Calculated properties

With r²SCAN, we obtain for an O-on-P substitution next to a Zn-on-Ga substitution in zinc-blende GaP (charge 0, C3v symmetry, local vibrational mode: the 2nd highest of 2, in a phonon gap) (remark: its lab check passed, but had no case like this) a harmonic wavenumber of 278 cm-1, a harmonic wavenumber (64-site cell, one k-point) of 275 cm-1 and a harmonic wavenumber (¹⁸O in place of ¹⁶O at the defect's O) of 268 cm-1.
Calculations on a C-on-O substitution next to a N-on-O substitution in monoclinic HfO2 (charge +3, at a 3-fold site of O, C1 symmetry, local vibrational mode: the only one, mainly a stretch of N-C) with r²SCAN (remark: its lab check passed, but had no case like this) yield a harmonic wavenumber of 2067 cm-1, a harmonic wavenumber (¹⁵N in place of ¹⁴N at the defect's N) of 2035 cm-1 and a harmonic wavenumber (¹³C in place of ¹²C at the defect's C) of 2023 cm-1.
Calculations on the band of the umbrella of CH3 bonded to Si (3 modes per cell) at the reacting site after the step O-H* + SiMe3(NMe2) → O-SiMe3* + HNMe2 on hydroxylated monoclinic ZrO2(-111) slab carrying 4.5 bridging OH groups per square nanometer (simulation cell of 1.3 nm²) with rev-vdW-DF2 (remark: such values missed their lab check in r2SCAN+rVV10; the product may have lower forms) yield a harmonic wavenumber (intensity-weighted mean) of 1239 cm-1.
With r2SCAN+rVV10, we obtain for the band of the antisymmetric C-H stretch of CH2 bonded to two C (mixed with the antisymmetric C-H stretch of CH2 bonded to C and Si; antisymmetric C-H stretch of CH3 bonded to C; one mode per cell) at the reacting site after the step N-H* + Si(nPr)Cl3 → N-Si(nPr)Cl2* + HCl on β-Si3N4(0001) with 6.0 NH2/nm² and 6.0 NH/nm² (simulation cell of 1.5 nm²) (remark: such values missed their lab check in r2SCAN+rVV10; the product may have lower forms) a harmonic wavenumber of 3063 cm-1, an anharmonic wavenumber (Morse estimate) of 2932 cm-1 and a harmonic wavenumber with D in place of H of 2267 cm-1.